Computed values

Within a mean-field microkinetic model on optB88-vdW//rev-vdW-DF2 (worse than guessing on published processes), thermal ALD of Ir on Ir(211) from Ir(EtCp)(chd), then O2, then H2 (doses: 10 Pa for 2 s then 100 Pa for 10 s then 100 Pa for 10 s, with 5 s purges, chd: 1,3-cyclohexadiene) (remark: this model missed its lab check; every site acts as a step edge in the model; the precursor already loosens a ligand as it lands; the model has no sink for the precursor's carbon, so any that stays limits growth; self-limited growth; growth that counts as self-limited may still rise with the dose) is found to have a net Ir GPC at 200 °C of 7.5 atoms/nm² and a net Ir GPC at 300 °C of 7.5 atoms/nm².